DFT results

- platinum nickel silicide (Pt₂NiSi₄) in R3̄m, (112̄0) surface, t_film = 5.7 Å: DFT (r2SCAN) density of states N(E) averaged over approximately E_F ± 0.2 eV 0.390 states/eV per atom